amorphous InGaZnO4 of low density (5.53 g/cm³), O atom (bonded to 1 Ga and 2 Zn; to 1 Ga and 3 Zn without the defect; 1.60 Å from the defect) at interstitial H (charge -1; as a hydroxyl; nearest metals Ga at 2.2 Å, Zn at 2.4 Å, In at 2.7 Å, Ga at 2.8 Å and Zn at 2.9 Å) by r2SCAN (remark: not checked against measurements; a learned potential made the glass; metals trap two of the electrons, and in HSE06 such forms are almost never as stable as charge +1; includes a lasting rearrangement of the glass; without the cell's charged background, about 0.2 eV higher per unit of positive charge; with the core hole its sign may differ) => initial-state contribution to the O 1s binding energy shift from the average over O atoms in the defect-free film -0.59 eV, O 1s BE shift (initial state only, same atom, defective minus pristine) -0.53 eV